Simulation summary

Calculations on the point defect Ga<sub>Sn</sub> in SnSi<sub>3</sub>C<sub>4</sub> in No. 215 (1 in 8) with r2SCAN+D3(BJ) (remark: doubtful: the moment doesn't fit the electron count, so bands are partly filled on this k-mesh) yield a net μ<sub>spin</sub> per cell of 0.575 μ_B and a max. atomic spin moment m<sub>s</sub> of 0.030 μ_B.
With PBE, we obtain for HfNbC<sub>2</sub> in No. 187 an atomic volume of 12 Å³/atom.
Calculations on Sc3Al2N5 in Immm with PBE yield a compression modulus of 208 GPa.
With LDA, we obtain for the (110) surface of zinc-blende HgTe (9.4 Å film) an ionization potential (IP) of 5.0 eV. In experiments on HgTe (F-43m), the ionisation energy is 5.5 eV (photoelectric threshold).